formula  space group  method  result
VTiI₆  R3  r2SCAN meta-GGA  D_calc 4.77 g cm⁻³; energy above the lowest-energy combination of other phases 14 meV/atom; energy of cohesion 2.98 eV/atom
KSbO₂  C2/c  r2SCAN+rVV10  D_calc 4.42 g cm⁻³; energy of cohesion 4.05 eV/atom